Simulation summary

Task: estimate the PBE result for anti-CdI2-type Ti2O (P-3m1) (compare: structure).
Answer: bandgap (GGA-PBE) 0.00 eV